MgO [Fm-3m, cubic], in shear on (001) along [100], other stresses relaxed; DFT (PBEsol); τ_true at shear strain γ = 1.4%: 2.04 GPa; τ_true at shear strain γ = 3.5%: 5.10 GPa; τ_true at shear strain γ = 7%: 10.1 GPa; τ_true at shear strain γ = 10.5%: 15.0 GPa; τ_true at shear strain γ = 14%: 19.6 GPa; τ_true at shear strain γ = 17.5%: 23.6 GPa
W [Im-3m, cubic], in shear on (001) along [100], other stresses relaxed; DFT (r2SCAN); τ_true at shear strain γ = 21%: 28.7 GPa; τ_true at shear strain γ = 23.7%: 30.1 GPa; τ_true at shear strain γ = 24.5%: 30.3 GPa; τ_true at shear strain γ = 25.4%: 29.9 GPa; τ_true at shear strain γ = 26.2%: 27.1 GPa; τ_true at shear strain γ = 28%: 11.9 GPa
InP [F-43m, cubic], under a constant hydrostatic tension of 2 GPa, in shear on (111) along [11-2], other stresses relaxed, stress and strain counted from the hydrostatic state; RPBE; τ_true at shear strain γ = 42%: 4.76 GPa; τ_true at shear strain γ = 45.5%: 4.71 GPa; τ_true at shear strain γ = 49%: 4.60 GPa
Nb [Im-3m, cubic], in shear on (123) along [11-1], other stresses relaxed; DFT (r2SCAN) (remark: the structure may change to another form before the highest stress); τ_true at shear strain γ = 1.92%: 0.35 GPa; τ_true at shear strain γ = 2.4%: 0.34 GPa; τ_true at shear strain γ = 3.5%: 0.71 GPa; τ_true at shear strain γ = 7%: 1.99 GPa; τ_true at shear strain γ = 10.5%: 3.22 GPa; τ_true at shear strain γ = 14%: 4.91 GPa
AlN [P63mc], wurtzite structure, in shear on (11-20) along [0001], other stresses relaxed; RPBE (remark: past the first instability in r2SCAN); τ_true at shear strain γ = 28%: 25.6 GPa; τ_true at shear strain γ = 29.2%: 25.6 GPa; τ_true at shear strain γ = 31.5%: 25.3 GPa; τ_true at shear strain γ = 35%: -8.29 GPa
GaN [P63mc], wurtzite structure, in shear on (10-10) along [0001], other stresses relaxed; DFT (PBEsol); τ_true at shear strain γ = 1.4%: 1.28 GPa; τ_true at shear strain γ = 3.5%: 3.19 GPa; τ_true at shear strain γ = 7%: 6.35 GPa; τ_true at shear strain γ = 10.5%: 9.47 GPa; τ_true at shear strain γ = 14%: 12.5 GPa; τ_true at shear strain γ = 17.5%: 15.4 GPa
Rh [Fm-3m, cubic], under a constant hydrostatic pressure of 4 GPa, in shear on (111) along [11-2], other stresses relaxed, stress and strain counted from the hydrostatic state; RPBE; τ_true at shear strain γ = 15.3%: 11.9 GPa; τ_true at shear strain γ = 17.5%: 11.6 GPa; τ_true at shear strain γ = 21%: 9.90 GPa
ZrB2 [P6/mmm, hexagonal], AlB2-type structure, in shear on (0001) along [1-100], other stresses relaxed; RPBE (remark: past the first instability in r2SCAN); τ_true at shear strain γ = 24.5%: 38.9 GPa; τ_true at shear strain γ = 28%: 39.2 GPa; τ_true at shear strain γ = 31.5%: 38.0 GPa
C [P63/mmc], graphitic structure, in shear on (0001) along [1-100], other stresses relaxed; optB88-vdW (remark: so low a stress is rough, and there may be a later peak); τ_true at shear strain γ = 1.4%: 0.05 GPa; τ_true at shear strain γ = 3.5%: 0.12 GPa; τ_true at shear strain γ = 5.2%: 0.17 GPa; τ_true at shear strain γ = 6.1%: 0.18 GPa; τ_true at shear strain γ = 6.6%: 0.18 GPa; τ_true at shear strain γ = 7%: 0.18 GPa
LiNbO3 [R3c], LiNbO3-type structure, in shear on (01-12) along [0-111], other stresses relaxed; RPBE; τ_true at shear strain γ = 11.4%: 3.50 GPa
Cu [Fm-3m, cubic], under a constant hydrostatic pressure of 4 GPa, in shear on (111) along [11-2], other stresses relaxed, stress and strain counted from the hydrostatic state; DFT (r2SCAN); τ_true at shear strain γ = 1.4%: 0.53 GPa; τ_true at shear strain γ = 3.5%: 1.21 GPa; τ_true at shear strain γ = 7%: 2.02 GPa; τ_true at shear strain γ = 10.5%: 2.43 GPa; τ_true at shear strain γ = 12.2%: 2.50 GPa; τ_true at shear strain γ = 14%: 2.50 GPa
Si [Fd-3m], ordered alloy with C on 1 of 32 Si sites, neutral Si31C cell of symmetry I-43m, in shear on (111) along [11-2], other stresses relaxed; DFT (r2SCAN); τ_true at shear strain γ = 42%: 8.68 GPa